| formula | case | functional | remark | Ti 2p3/2 core ionization energy (relative to the vacuum level of the surface with no adsorbate, calibrated using one experimental peak) [eV] |
|---|---|---|---|---|
| bare (110)-oriented surface of rutile-structured TiO₂ | surface Ti atom (bonded to 5 O, and to Si of the adsorbate; 1.2 Å below the adsorbate-free surface's top heavy atom) beside the adsorbed product of the step Si2Cl6 → SiCl3* + SiCl3* (SiCl3 = trichlorosilyl), coverage = 0.87/nm2 | r²SCAN ΔSCF on r²SCAN+rVV10 geometries | its lab check passed, but had no case like this; its calibration, in a metal, may not carry over; the product may have lower forms; less sure for a transition metal in a compound | 463.26 |